First-principles data

Formula, Symmetry, System, Method, Remark, Result
reaction Ni(CH2CHCH2)(Cp)* → Ni(CH2CHCH2)* + (Cp)* on Ni/Si-terminated NiSi(111) precovered with 2.6 Si per nm², -, supercell area of 1.16 nm², optB88-vdW//rev-vdW-DF2, the same calculation in rev-vdW-DF2 missed its lab check on clean surfaces' barriers; DFT didn't follow the whole path, "activation energy from the adsorbed reactant 0.67 eV; E_a,app (from the gas-phase reactant) -1.13 eV"
Nb(110) with 0.8 Cl per nm² on its terrace, -, "etch step *NbCl + *Cl → NbCl2(g) (the Nb is an adatom, and takes Cl from the terrace), 1.23 nm² cell", rev-vdW-DF2//r2SCAN+rVV10, not checked against measurements; its electronic state is in doubt; the open-shell product is less sure, ΔE_r for forming the separated products 5.48 eV
PH3 on the 2×1 reconstructed Ge(100) surface terminated by one Cl per dimer atom, -, "adsorbed without dissociation, 0.78/nm²", ωB97M-V//r2SCAN+rVV10, not checked against measurements, adsorption energy (negative if bound) -0.16 eV
bare GaN(11-20), -, "reaction H2O(g) → OH* + H* (dissociative adsorption; OH goes to the Ga atom and H to the N atom) at two bonded surface atoms (bare Ga and bare N), 1.14 nm² supercell", rev-vdW-DF2//r2SCAN+rVV10, not checked against measurements, reactant adsorption energy (negative if bound) -1.42 eV; ΔE_rxn from the separated reactants to the product -1.49 eV
CH3CH2CH3 on the Si-terminated PtSi(011) surface (axes b < a < c), -, -, detailed balance with unit sticking on rev-vdW-DF2, this method missed its lab check on binding energies, log10 of the desorption rate constant in s⁻¹ at 200 °C 12.1; log10 of the desorption rate constant in s⁻¹ at 300 °C 12.5; log10 of the desorption rate constant in s⁻¹ at 400 °C 12.7
CHF3 on clean β-Si3N4(0001), -, "coverage 0.67 per nm², reacted: split into CHF (on N) and 2 × F (on Si), 2 C-F bonds opened", r2SCAN+rVV10, "not checked against measurements; the surface is metastable, as it has a lower form; other products may be lower", "reaction energy for chemisorption from the gas, with reaction at the surface (negative = exothermic) -5.42 eV"
gas-phase reaction Pt(C5Me5)2 → Pt(C5Me5) + C5Me5, -, -, ωB97M-V//PBE0-D3(BJ), not checked against measurements, DH_298 (bond dissociation enthalpy) 341.1 kJ/mol; reaction Gibbs free energy at 298 K and 1 bar 267 kJ/mol; reaction Gibbs free energy at 500 K and 1 bar 218 kJ/mol; reaction Gibbs free energy at 700 K and 1 bar 171 kJ/mol
model 2 of the a-SiO2/a-InGaZnO4 interface with a nearby oxygen vacancy, -, "at a depth of 4.4 Å in amorphous SiO2 from interface 1, 2-fold coordinated by Si", TASK, one site in one model; a nearby site is lower; a lower state of another sort isn't counted; not converged with the cell's size; the same calculation in HSE06 missed its lab check, defect level (+2/0) above E_V of a-InGaZnO4 1.39 eV
"aqueous conversion of [Co(C2H8N2)2(H2O)2]²⁺ (octahedral, quartet, ligand bound by 4 amine N) to [Co(C2H8N2)2(H2O)]²⁺ (square pyramidal, doublet, ligand bound by 4 amine N)", -, "balanced by liquid water; ligand, in any protonation state: ethylenediamine", LC-ωPBE-D3(BJ)/SMD//B3LYP-D4 with no outer waters, not checked against measurements, ΔG°(25 °C) -3.8 kJ/mol
gas-phase reaction Cu(nacnac)(PMe3) → Cu(nacnac) + PMe3, -, "nacnac: N,N'-dimethyl-2,4-pentanediiminato", CCSD(T)//PBE0-D3(BJ), -, DH_298 (bond dissociation enthalpy) 136.4 kJ/mol
gaseous NiCl2(SMe2), -, name: dichloro(dimethyl sulfide)nickel, ωB97M-V//ωB97X-D3(BJ), -, negative-ion energy change on relaxing from the neutral's geometry -0.10 eV
AlN, -, "substitutional P impurity at the Al site (PAl), electrically neutral", DFT-r2SCAN, -, on-site IFC of P (softest axis) 18.1 eV/Å²; on-site force constant of P along the intermediate principal axis 18.1 eV/Å²; largest eigenvalue of the on-site force-constant matrix of P 26.0 eV/Å²
Sn_Ru defect 4.6 Å below the Ru(10-10) surface, -, -, rev-vdW-DF2, -, h_Sn above the clean-surface top atomic plane -4.57 Å; off-site displacement of Sn 0.02 Å; shortest d(Sn–Ru) 2.72 Å; partial charge on Sn from Bader analysis 0.59 e; largest shift in a host atom's position 0.10 Å
a-In-Ga-O (cation ratio In:Ga = 1:5), -, "Ga atom (bonded to 5 O at 1.89 to 2.05 Å), melt-quench model no. 1, without defects", LAK on r2SCAN geometries, such values missed their lab check; a learned potential made the glass, ⁷¹Ga NMR quadrupolar coupling parameter C_Q 15.4 MHz
interstitial N at the coincidence interface of Al3Sc(111) with Si-terminated 3C-SiC(111), -, "interfacial solute density of one atom per 1.16 nm², 4:13 surface cells in coincidence at 13.9°, SiC side strained by 4.1% and 4.1%", DFT-PBEsol, "the same calculation in r2SCAN missed its lab check; an idealized interface, with no sites tried inside the SiC; the conductor would break within itself first", "solute-induced change in the work of separation per solute atom in the Rice-Wang model, solute on the Al3Sc side after fracture (negative = embrittling) 1.02 eV"
N_O in amorphous In-Ga-Zn-O (In:Ga:Zn = 1:4:1), -, "O site with initial bond lengths O–Zn 1.96 and 1.98 Å, O–Ga 2.02 Å, O–In 2.17 Å, Fermi level at the CBM, chemical potentials from ½N2 and ½O2", DD-PBE0, "a learned potential made the glass; not checked against measurements, and a related check on crystals missed; one site in one model; includes a lasting rearrangement of the glass", energy required to form the defect in charge state +1 6.05 eV
methylated amorphous SiO2 with 2.8 Si-CH3/nm² and 1.4 OH/nm² (model of SiOCH), -, "bis(acetylacetonato)dicarbonylruthenium adsorbed on a full inhibitor layer of bis(dimethylamino)dimethylsilane (bound by SiMe2(NMe2)2 + H* → SiC4H12N* + C2H7N; 0.7 per nm²), surface cell area 1.45 nm²", HSE06-D3(BJ)//r2SCAN+rVV10, not checked against measurements; one patch of a glass that a learned potential made; the slab may have a lower form, molecular adsorption energy (negative if bound) -0.90 eV
Si, -, "Y on a lattice site (YSi), charge +1, atom: Y with 8 Si at 2.69 to 3.34 Å, part of the defect", r2SCAN ΔSCF, "such values missed their lab check, which had only other elements; one k-point can split like atoms by about 0.3 eV", "initial-state component of the Y 3d XPS chemical shift, referenced to yttrium substituting for silicon in the -1 charge state 0.57 eV"
non-crystalline SiC hydrogenated to 42 at.% H (cell formula Si40C44H60), -, "one Kr atom, lowest-energy solute site in one amorphous cell, centred 2.82 Å from the nearest atom of the solute-free host, minimum solute–host separation r(Kr–H) = 2.84 Å", r2SCAN on r2SCAN+rVV10 geometries, not checked against measurements; the glass is a bond-switching model, "insertion energy (from the gas phase, negative when bound) -0.07 eV"
gaseous TaF(OH)⁻, -, "triplet, anion of: fluoro(hydroxo)tantalum", ωB97X-D3(BJ), a ground state's spin is unsure, Ta Hirshfeld charge -0.40 e; F Hirshfeld charge -0.33 e; Hirshfeld charge on the OH ligand -0.27 e; Hirshfeld ρ_s(Ta) 2.00; Hirshfeld ρ_s(F) 0.00; sum of Hirshfeld spin populations on O and H of the hydroxo ligand 0.00
gaseous TiCl4(CO), -, name: carbonyltetrachlorotitanium, B2GP-PLYP-D3(BJ)//ωB97X-D3(BJ), not checked against measurements, vertical ionization potential 11.34 eV; adiabatic ionization potential 10.38 eV; E(neutral) − E(anion) with both at the neutral equilibrium geometry 2.14 eV; EA_ad 2.73 eV; first VDE of the corresponding monoanion 3.10 eV
a-In-Sn-O (In:Sn = 9:1) containing an H_i defect, -, "charge -1, H coordinated by 2 In (1.91 Å, 1.99 Å), nearest-neighbour O of H at 2.41 Å", DFT-r2SCAN, a learned potential made the glass; this method's wavenumbers just missed their lab check, highest H vibrational frequency in the harmonic approximation 1462 cm^-1; Q_B(H) -0.46 e
amorphous Ta2O5 surface with an OH density of 4.7 nm⁻², -, "reaction C5H7O2* + H2O → Hacac + OH* at a full inhibitor layer of acetylacetone (enol) (bound by Hacac + OH* → C5H7O2* + H2O; 3.1 per nm²), lateral cell area 1.27 nm², under 10 Pa of gas", transition-state theory on optB88-vdW//r2SCAN+rVV10, r2SCAN+rVV10 missed its lab check on layers' densities and losses; one patch of a glass that a learned potential made; the slab has a lower form; the top comes before the co-reactant splits; with estimated vibrations, Arrhenius activation energy of the reaction from the adsorbed state at 250 °C 0.46 eV; log10 of the rate constant from the adsorbed state in s⁻¹ at 250 °C 7.6; log10 of the rate constant of the reverse reaction in s⁻¹ at 250 °C 9.8; log10 of the reactive sticking probability at 250 °C -8.0
CuAl, C2/m, "antisite disorder, degree of long-range order η = 0.76, 1 for perfect order, 0 for a random alloy", r2SCAN on PBEsol geometries, -, approximate Al share of the projected DOS at the Fermi level 27 %; approximate Cu share of the projected DOS at the Fermi level 73 %
adsorbate-free (111) surface of CoSi2 with Si/Co/Si as its top three atomic layers, -, "In atom (in Cl2In; bonded to 2 Cl, and to Co and 2 Si of the surface) of reacted InCl3 (split into Cl2In (on Co and Si) and Cl (on Co and Si)), 0.91 nm⁻² coverage", r2SCAN+rVV10, other products may be lower, shortest In–Cl bond length 2.30 Å; maximum In–Cl bond length 2.77 Å; adsorbate–substrate bond distance d(In–Co) 2.49 Å; shortest adsorbate–surface In–Si distance 2.79 Å; max. In-Si bond length (adsorbate-substrate) 2.84 Å; Δz above the uppermost heavy atom of the adsorbate-free surface 1.9 Å
amorphous ZrO2, -, "one H2 molecule, at one cell's bottleneck, in a ring of 4 Zr and 4 O atoms, centred 1.66 Å from the nearest atom of the undisturbed glass, closest contact H to O 1.57 Å", PBE0-D3(BJ) on r2SCAN+rVV10 geometries, "not checked against measurements; a learned potential made the glass; for the intact gas, which may also react with the glass", "E_a for permeation (highest transition state on the easiest route through the glass vs. the free gas) 1.94 eV; E_TS − E_min for diffusion (TS: highest point of the easiest path through the glass, min: lowest-energy site) 1.67 eV"
substitutional chlorine impurity (Cl_O) in an amorphous oxide of Ga and Zn in the atomic ratio 1:1, -, "charge -1, as a chloride ion, with two electrons trapped near it, with Cl bonded to Zn at 2.21 Å, Zn at 2.64 Å", DFT-r2SCAN, "a learned potential made the glass; the ion has left its site, so it's more like an interstitial near a neutral vacancy", "highest local vibrational mode frequency of the defect (harmonic, frozen host) 288 cm^-1; net charge on that Cl (Bader partitioning) -0.67 e"
dissociative electron attachment to gas-phase As(NCO)3 forming NCO⁻ and As(NCO)2, -, -, ωB97M-V//ωB97X-D3(BJ), not checked against measurements, "E_th (thermochemical, 0 K) -0.24 eV"
adsorbate reaction NH* + O* ⟶ OH* + N* on the (211) surface of rhodium, -, -, harmonic transition-state theory on RPBE//rev-vdW-DF2, -, "log10(k_f/s⁻¹) at 200 °C, per site at unit coverages 5.9; log10(k_f/s⁻¹) at 300 °C, per site at unit coverages 7.1; log10(k_f/s⁻¹) at 400 °C, per site at unit coverages 7.9; log10 of the backward rate constant in site⁻¹ s⁻¹ at 300 °C and unit coverages 4.7"
substitutional fluorine impurity (F_O) in an amorphous oxide of In and Ga in the atomic ratio 1:2, -, avg. over sites, HISS, a learned potential made the glass; not checked against measurements, "energy change on filling the oxygen vacancy from ½F2 (charge 0 before and +1 after, Fermi level at the conduction band edge, negative if favourable) -4.23 eV; energy change on filling the oxygen vacancy from ½F2 (charge +2 before and +1 after, Fermi level at the conduction band edge, negative if favourable) -5.28 eV"
Co→Rh substitution (Co in place of Rh) at the Σ3 (111)[1-10] symmetric tilt GB in CsCl-structure RhAl, -, one solute per 0.61 nm² of boundary area, RPBE, not checked against measurements, "ΔE_seg for the lowest-energy segregation site, bulk RhAl substitutional reference (negative = attractive) 0.09 eV"
bare Cu(100), -, "ordered monolayer of the thiol C12H10S (R-SH → RS* + ½ H2, R = biphenyl-4-yl), 3.94 molecules per nm², 2 per cell", rev-vdW-DF2, not checked against measurements, substrate work function before coating 4.82 eV